Calculated properties

According to PET-OMAD-S (machine-learned potential), the Cl_Te defect (site 1 of 2) in Sc₆As₂Te₃Se (P1̄) (sublattice concentration 1/9) has a substitution energy of -0.08 eV.
At the DFT-r2SCAN level, As substituting for Zn (site 2 of 2) in 4H-ZnS (P63mc) (1 in 16) shows a substitution energy of 4.30 eV.
At the DFT-PBEsol level, the Zr_Sc defect in Sc₂AgSi₂ (P4/mbm) (sublattice concentration 1/12) shows a substitution energy of -0.08 eV.
At the DFT-r2SCAN level, the In_Hf defect (8-fold site) in Hf₃GeO₈ (I4̄2m) (sublattice concentration 1/12) (remark: doubtful) shows a substitution energy of 8.46 eV.
According to DFT-r2SCAN, the Tl_Ga defect in BaCaZn₂Ga₂ (P3̄m1) (sublattice concentration 1/8) has a substitution energy of 0.24 eV.
At the MACE-MPA-0+D3(BJ) (machine-learned potential) level, Sb substituting for Se in Zn2SeTe (P-4m2) (1 in 8) shows a substitution energy of 1.75 eV.
According to PET-OMat-S (machine-learned potential), Zn substituting for Ta in TaTe4 (C2/c) (1 in 6) has a substitution energy of 1.85 eV.
According to DFT-PBEsol, the Mn_Cu defect (site 1 of 2) in FrRbCu₂Te₂ (Cm) (sublattice concentration 1/12) has a substitution energy of 1.19 eV.
According to DFT-PBEsol, the Sb_Sn defect in Cu₂CdSnS₃Se (Cm) (sublattice concentration 1/4) has a substitution energy of 1.22 eV.
According to DFT-PBEsol, the Ta_Sc defect in CaScTiPt₂ (I4̄m2) (sublattice concentration 1/5) has a substitution energy of 1.11 eV.
At the DFT-HSE06 level, the Ag_In defect (6-fold site) in Sr₂In (P31m) (sublattice concentration 1/9) shows a substitution energy of 0.77 eV.
According to r²SCAN+D3(BJ), the Te_Br defect in Zr₂BrCl₅ (Amm2) (sublattice concentration 1/4) (remark: doubtful) has a substitution energy of 1.24 eV.
According to DFT-HSE06, the Fe_Cu defect in TiCu₂Al (P6₃/mmc) (sublattice concentration 1/16) has a substitution energy of 0.82 eV.
According to DFT-HSE06, Zn substituting for Mg in MgBeSn2P4 (I-4) (1 in 4) (remark: doubtful: it includes the strain energy of another functional's geometry) has a substitution energy of 0.39 eV.
According to DFT-PBEsol, the Ni_Cu defect in YCuW₂O₈ (P2/c) (sublattice concentration 1/4) has a substitution energy of 0.62 eV.
At the DFT-HSE06 level, the Cd_Zn defect in ZnInGa₃ (P1) (sublattice concentration 1/5) (remark: doubtful: it includes the strain energy of another functional's geometry) shows a substitution energy of 0.17 eV.
At the r²SCAN+D3(BJ)-ATM level, Cd substituting for Ga (site 1 of 2) in Sr3GaSb3 (P21/c) (1 in 8) (remark: doubtful) shows a substitution energy of 0.35 eV.
At the HSE06+D3(BJ) level, the Sb_Se defect (next to 1 In) in YInSe₃ (P3m1) (sublattice concentration 1/27) (remark: doubtful: it includes the strain energy of another functional's geometry) shows a substitution energy of 3.01 eV.
At the r²SCAN-L level, Cd substituting for Sc in ScTa2Al4 (I4/mmm) (1 in 4) (remark: doubtful: it includes the strain energy of another functional's geometry) shows a substitution energy of 2.62 eV.
According to DFT-r2SCAN, the Nb_Bi defect in tetragonal scheelite BiVO₄ (I4₁/a) (sublattice concentration 1/4) has a substitution energy of -2.34 eV.
According to OFR2, the Ra_K defect (site 2 of 2) in K₂NaSbCl₆ (R3) (sublattice concentration 1/8) (remark: doubtful: it includes the strain energy of another functional's geometry) has a substitution energy of -0.49 eV.
At the MACE-MPA-0 (machine-learned potential) level, Se substituting for Te (site 1 of 3) in Zn7S4Te3 (R3m) (1 in 9) shows a substitution energy of -0.70 eV.
According to DFT-r2SCAN, the Cl_F defect (6-fold site) in Cs₂RbTiF₆ (I4/m) (sublattice concentration 1/18) (remark: doubtful: the run may have ended in a false, metastable or unconverged electronic or spin state) has a substitution energy of 2.14 eV.
At the BEEF-vdW level, the Bi_P defect in ZnSiPAs (I2₁2₁2₁) (sublattice concentration 1/8) (remark: doubtful: it includes the strain energy of another functional's geometry) shows a substitution energy of 1.73 eV.
At the DFT-HSE06 level, the Nb_Ge defect (site 2 of 2) in alpha-Ge₃N₄ (sublattice concentration 1/12) (remark: doubtful: it includes the strain energy of another functional's geometry) shows a substitution energy of -0.18 eV.
According to MACE-MPA-0 (machine-learned potential), Mn substituting for Cr in Zr2Cr3Si (P63/mmc) (1 in 18) has a substitution energy of -0.47 eV.
At the LAK level, the Li_Ge defect (6-fold site) in Sn₂Ge₃STe₄ (Cm) (sublattice concentration 1/9) (remark: doubtful: it includes the strain energy of another functional's geometry) shows a substitution energy of -1.56 eV.
At the MACE-MPA-0 (machine-learned potential) level, the Hg_Al defect in SrAl₂Se₄ (Cccm) (sublattice concentration 1/16) shows a substitution energy of 2.32 eV.
According to DFT-HSE06, the In_Ga defect in LaPdGa (P31m) (sublattice concentration 1/9) has a substitution energy of 0.10 eV.
According to DFT-r2SCAN, the Ge_As defect in Sr₂YAsO₆ (R3̄) (sublattice concentration 1/4) has a substitution energy of 0.98 eV.
At the r²SCAN+D3(BJ) level, the Te_Se defect in TaMoS₃Se (R3m) (sublattice concentration 1/4) shows a substitution energy of 0.75 eV.
At the rev-vdW-DF2 level, Ta substituting for Y (next to 2 Cu, 3 S and 1 Se) in Y4CuSeS2 (P2/m) (1 in 16) (remark: doubtful: it includes the strain energy of another functional's geometry) shows a substitution energy of 3.02 eV.